First-principles data

We ran HSE06 on the neutral Ag vacancy in orthorhombic Au3Ag2In (Pmmn) (periodic cell with 24 atoms) and found that its near-Fermi-level density of states (DOS, window half-width ≈ 0.4 eV) is 0.237 states/eV per atom. When monoclinic TaWN2 (Pc) is calculated with TM, the near-Fermi-level density of states (DOS, window half-width ≈ 0.4 eV) is 0.367 states/eV per atom. When LaCu6In6 (C2/m) is calculated with HSE06, the near-Fermi-level density of states (DOS, window half-width ≈ 0.4 eV) is 0.217 states/eV per atom. We ran PBEsol on orthorhombic TiTaNi2Si2 (Amm2) and found that its near-Fermi-level density of states (DOS, window half-width ≈ 0.4 eV) is 0.637 states/eV per atom. When In substituting for Ga (4-fold site) in tetragonal BaAu2Ga2 (P4/nmm) (substitution level 1/16) is calculated with HSE06, the near-Fermi-level density of states (DOS, window half-width ≈ 0.4 eV) is 0.442 states/eV per atom. When hexagonal CoNi13Ge2 (P-6m2) is calculated with LDA, the near-Fermi-level density of states (DOS, window half-width ≈ 0.4 eV) is 1.377 states/eV per atom, the DOS spin polarization near E_F is -35.04 % and the maximum local spin moment is 1.690 Bohr magnetons. When a neutral Ba-on-Sr antisite in hexagonal Ba3Sr2Sb3 (P63/mcm) (periodic cell with 32 atoms) is calculated with HSEsol, the near-Fermi-level density of states (DOS, window half-width ≈ 0.4 eV) is 0.331 states/eV per atom. We ran PBEsol on monoclinic Cu4Zn2SnPbS8 (Pm) and found that its near-Fermi-level density of states (DOS, window half-width ≈ 0.4 eV) is 0.255 states/eV per atom and its mixing energy relative to Cu2ZnSnS4 and Cu2ZnPbS4 in the Pmn21 structure is 1.827 meV/atom.